DFT results

| Crystal | Method | Result |
|---|---|---|
| substitutional C on Si site 3 (1 Ti and 4 Si neighbors) in layer 2 of the a-Ti0.62Si0.38/Si interface (sample 1) | r²SCAN (VASP, relaxed) | segregation energy from the bulk 0.329 eV; shift of the electron barrier 0.119 eV; volume added by the dopant -12.0 Å³ |
| Se replacing Ge at site 1 of an amorphous Ti0.50(Si,Ge)0.50 film in contact with Si0.5Ge0.5 (sample 22, coordination: 4 Ti, 2 Ge, 1 Si) | HSE06 with spin–orbit coupling | segregation energy from the bulk -2.59 eV; shift of the electron barrier 0.0717 eV |
| In substituting for Ge in the amorphous Ti0.50(Si,Ge)0.50 contact film on Si0.5Ge0.5 (site 17 with 5 Ti, 1 Ge and 3 Si neighbors, wide sample 3) | HSE06 (VASP, unrelaxed) | segregation energy from the bulk 0.0895 eV; shift of the electron barrier -0.00321 eV |
| Se substituting for Si in plane 1 (site 1, 4 Si neighbors) at the a-Ti0.33Si0.67/Si interface, sample 2 | r²SCAN (VASP, relaxed) | segregation energy from the bulk -1.52 eV; shift of the electron barrier -0.364 eV; volume added by the dopant 8.91 Å³ |
| Ga substituting for Si in plane 2 (site 3, 4 Si neighbors) at the a-Ti0.50Si0.50/Si interface, sample 22 | HSE06 with spin–orbit coupling | segregation energy from the bulk -0.724 eV; shift of the electron barrier 0.403 eV |
| Sn for Si in plane 2 (site 4, with 1 Ti and 4 Si as neighbours) at a contact of amorphous Ti0.50Si0.50 on Si, sample 15 | r²SCAN (VASP, relaxed, force limit: 0.01, spin orbit: False) | segregation energy from the bulk -0.219 eV; shift of the electron barrier -0.0346 eV; volume added by the dopant 9.10 Å³ |
| In substituting for Si in plane 3 (site 4, 4 Si neighbors) at the a-Ti0.62Si0.38/Si interface, sample 1 | r²SCAN (VASP, relaxed, spin orbit: False) | segregation energy from the bulk -0.804 eV; shift of the electron barrier 0.332 eV; volume added by the dopant 7.01 Å³ |
| Sb in a void of the film (site 3, with 3 Ti, 3 Ge and 3 Si as neighbours) at a contact of amorphous Ti0.62(Si,Ge)0.38 on Si0.5Ge0.5, sample 1 | r²SCAN (VASP, relaxed) | segregation energy from the bulk -0.581 eV; shift of the electron barrier -0.0871 eV; volume added by the dopant 12.5 Å³ |
| substitutional Se on Si site 1 (1 Co and 3 Si neighbors) in layer 1 of the a-Co0.50Si0.50/Si interface (sample 2) | PET-MAD (a learned potential, unrelaxed) | segregation energy from the bulk -1.12 eV |
| B-doped a-Ti0.33(Si,Ge)0.67/Si0.5Ge0.5 interface (sample 4, dopant on Si site 7 of the film, next to 4 Ti, 2 Ge and 2 Si) | HSE06 with spin–orbit coupling | segregation energy from the bulk -0.679 eV; shift of the electron barrier 0.00142 eV |
| As for Si in the film (site 10, with 4 Ti and 4 Si as neighbours) at a contact of amorphous Ti0.50Si0.50 on Si, sample 6 | HSE06 with spin–orbit coupling | segregation energy from the bulk -0.566 eV; shift of the electron barrier -0.0282 eV |
| B for Si in plane 3 (site 2, with 4 Si as neighbours) at a contact of amorphous Ni0.50Si0.50 on Si, sample 1 | r²SCAN (VASP, relaxed) | segregation energy from the bulk -0.349 eV; shift of the electron barrier 0.354 eV; volume added by the dopant -10.6 Å³ |
| S substituting for Si in the film (site 2, 4 Ti and 2 Si neighbors) of the amorphous Ti0.50Si0.50/Si contact (wide sample 3) | r²SCAN (VASP, unrelaxed) | segregation energy from the bulk -2.18 eV; shift of the electron barrier -0.025 eV |
| S in a void of the film (site 3, with 3 Ti and 2 Si as neighbours) at a contact of amorphous Ti0.62(Si,Ge)0.38 on Si0.5Ge0.5, sample 4 | PET-MAD (a learned potential, unrelaxed) | segregation energy from the bulk -0.563 eV |
| substitutional Al on Si site 4 (2 Pt and 2 Si neighbors) in layer 1 of the a-Pt0.50Si0.50/Si interface (sample 3) | PET-MAD (a learned potential, unrelaxed) | segregation energy from the bulk -0.277 eV |
| Sn substituting for Si in plane 4 (site 1, 4 Si neighbors) at the a-Pt0.50Si0.50/Si interface, sample 3 | r²SCAN (VASP, relaxed) | segregation energy from the bulk 0.0281 eV; shift of the electron barrier -0.0218 eV; volume added by the dopant 7.18 Å³ |
| sample 10 of the junction between Si0.5Ge0.5 and amorphous Ti0.50(Si,Ge)0.50 with Al in place of Ge (atomic layer 1, site 2, first coordination shell: 3 Ti, 2 Ge, 1 Si) | HSE06 with spin–orbit coupling | segregation energy from the bulk -0.511 eV; shift of the electron barrier 0.0707 eV |
| P_Ge at the a-Ti0.50(Si,Ge)0.50/Si0.5Ge0.5 interface (layer 3, site 4, neighbors: 4 Si, sample 2) | PET-MAD (a learned potential, unrelaxed) | segregation energy from the bulk 0.27 eV |
| substitutional Ga at the Ge site with 3 Ti and 2 Si neighbours (site 5) in the amorphous layer of the a-Ti0.33(Si,Ge)0.67/Si0.5Ge0.5 contact (sample 3) | PET-MAD (a learned potential, unrelaxed) | segregation energy from the bulk -0.0428 eV |
| As in a void of the film (site 2, with 2 Ti, 4 Ge and 2 Si as neighbours) at a contact of amorphous Ti0.50(Si,Ge)0.50 on Si0.5Ge0.5, sample 21 | r²SCAN (VASP, relaxed) | segregation energy from the bulk -1.27 eV; shift of the electron barrier 0.083 eV; volume added by the dopant 19.5 Å³ |
| substitutional P on Si site 1 (4 Ti and 3 Si neighbors) in layer 1 of the a-Ti0.50Si0.50/Si interface (sample 3) | PET-MAD (a learned potential, unrelaxed) | segregation energy from the bulk -0.0785 eV |
| atom of boron neighbouring 2 Ti in a cavity of the amorphous Ti0.50Si0.50 overlayer contacting the Si substrate (site 1 of sample 11) | PET-MAD (a learned potential, unrelaxed) | segregation energy from the bulk 0.485 eV |
| Al_Si defect at film site 5 of Si/a-Ti0.50Si0.50 interface sample 6 (coordination environment: 6 Ti, 2 Si) | r²SCAN (VASP, relaxed) | segregation energy from the bulk -0.482 eV; shift of the electron barrier 0.0313 eV; volume added by the dopant 0.816 Å³ |
| substitutional As on Si site 1 (2 Pt and 2 Si neighbors) in layer 1 of the a-Pt0.50Si0.50/Si interface (sample 2) | HSE06 with spin–orbit coupling | segregation energy from the bulk -0.883 eV; shift of the electron barrier -0.133 eV |
| B substituting for Si in plane 4 (site 1, 4 Si neighbors) at the a-Co0.50Si0.50/Si interface, sample 3 | r²SCAN (our DFT code, on VASP's structure, k points: 6) | segregation energy from the bulk -0.257 eV; shift of the electron barrier 0.679 eV |
| substitutional Sb on Si site 3 (4 Ti and 2 Si neighbors) in layer 1 of the a-Ti0.50Si0.50/Si interface (sample 7) | PET-MAD (a learned potential, unrelaxed) | segregation energy from the bulk -0.722 eV |
| substitutional As on Si site 1 (1 Co and 3 Si neighbors) in layer 1 of the a-Co0.50Si0.50/Si interface (sample 2) | r²SCAN (VASP, relaxed) | segregation energy from the bulk -0.841 eV; shift of the electron barrier -0.206 eV; volume added by the dopant 4.09 Å³ |
| substitutional In on Si site 2 (3 Co and 4 Si neighbors) in layer 1 of the a-Co0.50Si0.50/Si interface (sample 1) | r²SCAN (VASP, relaxed) | segregation energy from the bulk -0.822 eV; shift of the electron barrier -0.021 eV; volume added by the dopant 5.04 Å³ |
| Ga for Si in plane 3 (site 4, with 4 Si as neighbours) at a contact of amorphous Co0.50Si0.50 on Si, sample 3 | PET-MAD (a learned potential, unrelaxed) | segregation energy from the bulk -0.0181 eV |